Simulation summary

Within r²SCAN, the (110) surface of HfIrSn in F-43m is found to have a specific surface energy of 1.67 J/m².

Within r2SCAN+rVV10, α-tin(II) telluride is found to have a formation energy from the elements of -0.28 eV atom⁻¹. As measured, SnTe (cubic, Fm-3m) has a formation enthalpy of -61.1 kJ/mol.